Compound  System  Method  Remark  O 1s binding energy shift in the initial-state approximation, relative to the O mean in the pristine film [eV]  ΔE_B(O 1s, initial state) with respect to the same site in the defect-free cell [eV]
amorphous In-Ga oxide (In:Ga = 2:1)  O atom (bonded to 2 In and 1 Ga; 3.89 Å from the defect) at an O vacancy holding one H (charge -1; as H on metal; the missing O was bonded to 2 In and 2 Ga; nearest metals In at 1.9 Å, Ga at 2.1 Å, In at 2.2 Å, Ga at 2.3 Å and Ga at 3.4 Å)  DFT-r2SCAN  not checked against measurements; a learned potential made the glass; it may ionize in a larger cell; metals trap two of the electrons, and in HSE06 such forms are almost never as stable as charge +1; includes a lasting rearrangement of the glass; without the cell's charged background, about 0.2 eV higher per unit of positive charge; with the core hole its sign may differ  -0.15  0.10
amorphous In-Ga-O with In:Ga = 3:1  O atom (neighbours Ga at 1.79 Å (which has 4 O), In at 2.09 Å (6 O), In at 2.17 Å (5 O); 2.4 Å from the defect) at interstitial H (charge -1; as H on metal; nearest metals In at 1.7 Å, In at 2.1 Å, In at 2.9 Å, Ga at 3.0 Å and In at 3.6 Å)  DFT-r2SCAN  not checked against measurements; a learned potential made the glass; usually not the lowest form at this charge; includes a lasting rearrangement of the glass; without the cell's charged background, about 0.2 eV higher per unit of positive charge; with the core hole its sign may differ  0.00  0.42
amorphous In-Ga-Zn oxide (In:Ga:Zn = 4:1:1)  O atom (neighbours Ga at 1.82 Å (which has 4 O), In at 2.10 Å (4 O), In at 2.14 Å (5 O); 2.39 Å from the defect) at an O vacancy (charge 0; the missing O was bonded to 2 In and 1 Ga; nearest metals Ga at 1.6 Å, In at 1.8 Å, In at 2.5 Å, In at 3.3 Å and In at 3.5 Å)  DFT-r2SCAN  not checked against measurements; a learned potential made the glass; with the core hole its sign may differ  0.30  0.39
amorphous In-Zn oxide (In:Zn = 2:1)  O atom (bonded to 3 In and 1 Zn; 2.85 Å from the defect) at an O vacancy holding two H (charge +2; as one H on metal and a hydroxyl; the missing O was bonded to 2 In and 2 Zn; nearest metals Zn at 2.2 Å, In at 2.2 Å, Zn at 2.3 Å, In at 2.6 Å and In at 2.9 Å)  DFT-r2SCAN  not checked against measurements; a learned potential made the glass; includes a lasting rearrangement of the glass; without the cell's charged background, about 0.2 eV higher per unit of positive charge; with the core hole its sign may differ  0.20  0.14
amorphous Ga-Zn-O with Ga:Zn = 5:1  O atom (bonded to 2 Ga and 2 Zn; 3.08 Å from the defect) at an O vacancy (charge 0; the missing O was bonded to 3 Ga; nearest metals Ga at 1.2 Å, Ga at 1.7 Å, Ga at 2.6 Å, Ga at 3.1 Å and Ga at 3.1 Å)  DFT-r2SCAN  not checked against measurements; a learned potential made the glass; includes a lasting rearrangement of the glass; with the core hole its sign may differ  -0.18  -0.53
amorphous multicomponent oxide with In, Ga and Zn cations in a mole ratio of 1:4:1  O atom (bonded to 1 In, 2 Ga and 1 Zn; 3.08 Å from the defect) at an O vacancy (charge 0; the missing O was bonded to 1 In and 3 Ga; nearest metals Ga at 1.5 Å, Ga at 2.0 Å, Ga at 2.4 Å, In at 2.5 Å and Ga at 3.2 Å)  DFT-r2SCAN  not checked against measurements; a learned potential made the glass; with the core hole its sign may differ  -0.21  -0.32
amorphous In-Zn-O with In:Zn = 1:5  O atom (neighbours Zn at 1.94 Å (which has 4 O), Zn at 1.95 Å (3 O), Zn at 2.02 Å (4 O), Zn at 2.11 Å (4 O); 3.54 Å from the defect) at an O vacancy holding one H (charge -1; as H on metal; the missing O was bonded to 1 In and 3 Zn; nearest metals Zn at 1.9 Å, Zn at 2.0 Å, Zn at 2.1 Å, In at 2.6 Å and Zn at 3.1 Å)  DFT-r2SCAN  not checked against measurements; a learned potential made the glass; metals trap two of the electrons, and in HSE06 such forms are almost never as stable as charge +1; without the cell's charged background, about 0.2 eV higher per unit of positive charge; with the core hole its sign may differ  -0.21  0.41
amorphous Ga-Zn-O with Ga:Zn = 2:1  O atom (neighbours Ga at 1.81 Å (which has 4 O), Ga at 1.84 Å (5 O), Zn at 2.06 Å (4 O); 3.53 Å from the defect) at an O vacancy (charge 0; the missing O was bonded to 2 Ga and 1 Zn; nearest metals Ga at 1.4 Å, Ga at 1.6 Å, Zn at 2.4 Å, Ga at 3.1 Å and Ga at 3.3 Å)  DFT-r2SCAN  not checked against measurements; a learned potential made the glass; with the core hole its sign may differ  -0.53  -0.55